Simulation summary

With r2SCAN, we obtain for Ge substituting for In near the a-HfO₂/a-In₂O₃ interface (3.1 Å from interface 1 on the amorphous In₂O₃ side) (remark: one site in one model; a metastable level in HSE06; the glass itself may hold the carrier; includes a wider rearrangement of the stack; the same calculation in HSE06 missed its lab check) an E(+3/+2) − E_V, with E_V of amorphous In₂O₃ of 1.03 eV and an E(+2/+1) − E_V, with E_V of amorphous In₂O₃ of 0.20 eV.